{"compound": "InTaF8", "space_group": "Cmmm", "method": "r²SCAN+rVV10", "ρ_calc [g/cm3]": 5.74, "decomposition energy (negative if stable) [meV per atom]": 80, "cohesive energy Ec [eV per atom]": 4.96}
{"compound": "Th3ReC4", "space_group": "Pmmm", "system": "(112) surface", "method": "r²SCAN+rVV10", "γ_surf [J/m²]": 1.68}